monolayer YOBr stacked on monolayer MoTe2 | r²SCAN+rVV10 with HSE06 band edges | electron barrier from the lower sheet into the upper: 1.54 eV
monolayer WSeS stacked on monolayer In2Se3-tet | r²SCAN+rVV10 with HSE06 band edges | electron barrier from the lower sheet into the upper: -0.0168 eV
monolayer MgI2 stacked on monolayer BiOI | r²SCAN+rVV10 with HSE06 band edges | electron barrier from the lower sheet into the upper: 2.42 eV
monolayer PtTeS stacked on monolayer In2Se3-tet | r²SCAN+rVV10 with HSE06 band edges (remark: unreliable, as it has next to no gap) | electron barrier from the lower sheet into the upper: -1.09 eV